{"compound": "In4N3Sb", "space_group": "P3m1", "system": "in the In4N3As lattice", "method": "DFT (PBEsol)", "remark": "without LO-TO splitting", "ω_max(Γ) [cm-1]": 523}